Calculated properties

r2SCAN+rVV10 gives KTlSiTe<sub>2</sub>Se (C2/m) a mean Bader charge on potassium atoms of 0.83 e, a mean Bader charge on thallium atoms of 0.50 e, a mean Bader charge on silicon atoms of 1.30 e, a mean Bader charge on tellurium atoms of -0.73 e and a mean Bader charge on selenium atoms of -1.18 e.
r²SCAN predicts that CaMgPd<sub>5</sub>P<sub>2</sub> (P4/mmm) has a mean Bader charge on calcium atoms of 1.43 e, a mean Bader charge on magnesium atoms of 1.60 e, a mean Bader charge on palladium atoms of -0.46 e and a mean Bader charge on phosphorus atoms of -0.36 e.
r²SCAN gives C14 HoOs<sub>2</sub> a mean Bader charge on holmium atoms of 1.58 e and a mean Bader charge on osmium atoms of -0.79 e.
r²SCAN predicts that FeNi<sub>14</sub>Ru (Amm2) has a mean Bader charge on iron atoms of 0.52 e, a mean Bader charge on nickel atoms of -0.02 e and a mean Bader charge on ruthenium atoms of -0.23 e.
r2SCAN+rVV10 gives SnGe3Te4 (R3m) a mean Bader charge on tin atoms of 0.67 e, a mean Bader charge on germanium atoms of 0.40 e and a mean Bader charge on tellurium atoms of -0.47 e.
r²SCAN predicts that Ba2AgZn3Al4 (P-4m2) has a mean Bader charge on barium atoms of 1.19 e, a mean Bader charge on silver atoms of -1.22 e, a mean Bader charge on zinc atoms of -0.94 e and a mean Bader charge on aluminum atoms of 0.41 e.
r²SCAN gives CoZn<sub>2</sub> (Cmcm) a mean Bader charge on cobalt atoms of -0.17 e and a mean Bader charge on zinc atoms of 0.08 e.
r²SCAN predicts that NbCrAlC (P6<sub>3</sub>mc) has a mean Bader charge on niobium atoms of 0.98 e, a mean Bader charge on chromium atoms of 0.82 e, a mean Bader charge on aluminum atoms of -0.12 e and a mean Bader charge on carbon atoms of -1.68 e.
r²SCAN gives TaPt<sub>8</sub>Al<sub>2</sub> (C2/m) a mean Bader charge on tantalum atoms of 1.86 e, a mean Bader charge on platinum atoms of -0.78 e and a mean Bader charge on aluminum atoms of 2.20 e.
r2SCAN+rVV10 predicts that Ge2Br3Cl (C2/m) has a mean Bader charge on germanium atoms of 1.04 e, a mean Bader charge on bromine atoms of -0.49 e and a mean Bader charge on chlorine atoms of -0.59 e.
r²SCAN gives Er-123 (Ba2Cu3ErO7) a mean Bader charge on barium atoms of 1.55 e, a mean Bader charge on erbium atoms of 2.21 e, a mean Bader charge on copper atoms of 1.12 e and a mean Bader charge on oxygen atoms of -1.24 e.
r2SCAN+rVV10 gives Ra(H<sub>2</sub>S)(SH)<sub>2</sub> (Pmc2<sub>1</sub>) a mean Bader charge on radium atoms of 1.57 e, a mean Bader charge on hydrogen atoms of 0.04 e and a mean Bader charge on sulfur atoms of -0.58 e.
r²SCAN gives WFe<sub>2</sub>Pt (P4/mmm) a mean Bader charge on tungsten atoms of 0.64 e, a mean Bader charge on iron atoms of 0.29 e and a mean Bader charge on platinum atoms of -1.23 e.
r²SCAN gives Nb8Pd (I4/mmm) a mean Bader charge on niobium atoms of 0.16 e and a mean Bader charge on palladium atoms of -1.30 e.
r²SCAN predicts that Pd6Cu5Si (Cmmm) has a mean Bader charge on palladium atoms of -0.34 e, a mean Bader charge on copper atoms of 0.23 e and a mean Bader charge on silicon atoms of 0.86 e.
r²SCAN predicts that FeCo (Amm2) has a mean Bader charge on iron atoms of 0.17 e and a mean Bader charge on cobalt atoms of -0.17 e.